compound	case	method	remark	change in adsorption energy from the clean surface (positive if weaker) [eV]
adsorbed Si2H6 on a CoSi(100) surface terminated by cobalt and silicon and already carrying 2.6 acetylacetonate ligands per square nanometer	1.56 nm² cell, acac: acetylacetonate	optB88-vdW//rev-vdW-DF2	the same calculation in rev-vdW-DF2 missed its lab check on clean surfaces; the surface itself rearranges; the layer rearranges into a higher form than its reference, and a lower one may exist; it may split as it lands; an adsorbed state may be short-lived; the clean surface's cell may differ in width	1.44
SiHCl3 adsorbed on Ni/Si-terminated NiSi(111) precovered with 0.6 iPr-dad per nm²	1.54 nm² cell, iPr-dad: 1,4-diisopropyl-1,4-diazabutadiene	r2SCAN+rVV10//rev-vdW-DF2	the same calculation in rev-vdW-DF2 missed its lab check on clean surfaces; the clean surface's cell may differ in width	-0.09
atomic N adsorbed on Ru(0001) precovered with 1.3 cod per nm²	1.59 nm² cell, cod: 1,5-cyclooctadiene	r2SCAN+rVV10//rev-vdW-DF2	the same calculation in rev-vdW-DF2 missed its lab check on clean surfaces; the clean surface's cell may differ in width	-0.01
MoO2F2 adsorbed on Mo(110) with an B precoverage of 23.2 nm⁻²	simulation cell of 1.12 nm² in the surface plane	rev-vdW-DF2	this method missed its lab check on clean surfaces; it may split as it lands	2.23
Ir(hfac)(CO)2 adsorbed on Ir(211) precovered with 5.5 O per nm²	1.82 nm² cell, hfac: hexafluoroacetylacetonate	RPBE//rev-vdW-DF2	the same calculation in rev-vdW-DF2 missed its lab check on clean surfaces; the layer rearranges into a higher form than its reference, and a lower one may exist; an adsorbed state may be short-lived; the search may have missed a lower arrangement of the layer	3.08
SiH2Cl2 adsorbed on Si-terminated Mo3Si(110) precovered with 5.9 I per nm²	1.35 nm² cell	optB88-vdW//rev-vdW-DF2	the same calculation in rev-vdW-DF2 missed its lab check on clean surfaces; an adsorbed state may be short-lived; it binds differently on the clean surface	1.08